{"compound": "Cs2TaOBr5", "space_group": "I4mm, tetragonal", "system": "at the lattice parameters of Cs2TaOCl5", "method": "DFT (PBEsol)", "hole effective mass mh* harmonically averaged over directions [m0]": 0.854}